First-principles data

Zr3Cd3O (Fd-3m), compare: mixture / RPBE against the same mixture relaxed again / energy in RPBE above the mixture of its competing phases: 63 meV per atom
Sc6Zr2O (C2/m), compare: mixture / RPBE against the same mixture relaxed again / energy in RPBE above the mixture of its competing phases: 57 meV per atom
In32P31N (P-43m), compare: mixture / RPBE against the same mixture relaxed again / energy in RPBE above the mixture of its competing phases: 20 meV per atom
chalcopyrite MgSnSb2, compare: mixture / RPBE against the same mixture relaxed again / energy in RPBE above the mixture of its competing phases: 11 meV per atom
NaTa3N5 (Cmcm), compare: mixture / RPBE against the same mixture relaxed again / energy in RPBE above the mixture of its competing phases: 49 meV per atom
Hf2GeN (P63/mmc), compare: mixture / RPBE against the same mixture relaxed again / energy in RPBE above the mixture of its competing phases: 82 meV per atom
Cd2Ge2SbP3 (C2), compare: mixture / RPBE against the same mixture relaxed again / energy in RPBE above the mixture of its competing phases: 35 meV per atom
Heusler MgPd2Sb, compare: mixture / RPBE against the same mixture relaxed again / energy in RPBE above the mixture of its competing phases: 3 meV per atom